Simulation summary

According to DFT-HSE06, Mg2Hf2Zn3Cd in Fmmm (remark: doubtful: it includes the strain energy of another functional's geometry) has a formation energy of -0.1 eV per atom.
At the DFT-r2SCAN level, RbNaCdO2 in C2/c, No. 15 shows a formation energy of -1.3 eV per atom.
According to DFT-HSE06, Fe4As4Te3Se in P1 has a formation energy of 0.0 eV per atom.
According to WC, Mg2ZnCdS3Se in Amm2, No. 38 has a formation energy of -1.0 eV per atom.
At the DFT-PBEsol level, Zr5Ga3 in I4/mcm shows a formation energy of -0.6 eV per atom.
At the DFT-PBEsol level, Fe12Ir2AlSn in P2/m, No. 10 shows a formation energy of 0.0 eV per atom.
According to DFT-HSE06, Ti2W2AlC3 in P-6m2, No. 187 has a formation energy of -0.4 eV per atom.
According to DFT-PBEsol, In6TeSe2S12 in I4/m has a formation energy of -0.4 eV per atom.
According to DFT-r2SCAN, HfPtGe in Pnma has a formation energy of -1.0 eV per atom.
At the DFT-r2SCAN level, Zn3Al2Te6 in R3, No. 146 shows a formation energy of -0.6 eV per atom.
At the DFT-r2SCAN level, InGaSe3 in Cc, No. 9 shows a formation energy of -0.7 eV per atom.
According to r²SCAN+D3(BJ), Zn3Ta2O8 in C2/c has a formation energy of -2.4 eV per atom.
At the DFT-HSE06 level, ScNb2B4 in Immm, No. 71 (remark: doubtful: it includes the strain energy of another functional's geometry) shows a formation energy of -0.9 eV per atom.
At the DFT-r2SCAN level, MgFe2 in P6_3/mmc, No. 194 shows a formation energy of 0.1 eV per atom.
According to OFR2, SrZnRhSn2 in P4/nmm (remark: doubtful: it includes the strain energy of another functional's geometry) has a formation energy of -0.5 eV per atom.
At the DFT-PBEsol level, AlIn3AsSb3 in Cm, No. 8 shows a formation energy of -0.1 eV per atom.
At the DFT-PBEsol level, Ta2InSe2S2 in Imm2 shows a formation energy of -0.9 eV per atom.
At the WC level, Rh2BiPS2 in P2_1, No. 4 (remark: doubtful: it includes the strain energy of another functional's geometry) shows a formation energy of -0.5 eV per atom.
According to SOGGA, ordered Cd0.75Zn0.25Te in Pmc2_1, No. 26 (remark: doubtful: it includes the strain energy of another functional's geometry) has a formation energy of -0.3 eV per atom.
At the r²SCAN+D3(BJ) level, an ultrathin sheet of TiZrTaSe6 in R3, No. 146 (number of layers: 1) shows a formation energy of -1.2 eV per atom.
At the MACE-MPA-0 (machine-learned potential) level, Mg3PdAl3SnGe in P-6, No. 174 shows a formation energy of -0.3 eV per atom.
At the SevenNet-0 (machine-learned potential) level, GdNiPd3In in R3m, No. 160 shows a formation energy of -0.6 eV per atom.
At the DFT-PBEsol level, CsNaSb in I4/mmm shows a formation energy of -0.4 eV per atom.
At the DFT-r2SCAN level, CoAgCu4 in P4mm, No. 99 shows a formation energy of 0.1 eV per atom.
At the DFT-PBEsol level, Tl4Cr2F2I5Cl in C2/m, No. 12 shows a formation energy of -1.0 eV per atom.
At the DFT-HSE06 level, Ga2Ge2O7 in P2_1/c, No. 14 shows a formation energy of -1.8 eV per atom.
At the DFT-HSE06 level, MnSeF in P3m1, No. 156 (remark: doubtful: it includes the strain energy of another functional's geometry) shows a formation energy of -1.5 eV per atom.
At the DFT-PBEsol level, TiMo2Ge6 in C222, No. 21 shows a formation energy of -0.3 eV per atom.
At the PET-MAD-S 1.6 (machine-learned potential) level, Ca2PdIn8 in P4/mmm shows a formation energy of -0.4 eV per atom.
According to MS-B86bl, Y3PtAl3Si2 in P-62m, No. 189 (remark: doubtful: it includes the strain energy of another functional's geometry) has a formation energy of -0.9 eV per atom.
At the PET-OMat-S (machine-learned potential) level, Hf3Zr3AuSb2 in P-62m, No. 189 shows a formation energy of -0.5 eV per atom.
At the DFT-r2SCAN level, Hf3C2O in C2/m, No. 12 shows a formation energy of -1.8 eV per atom.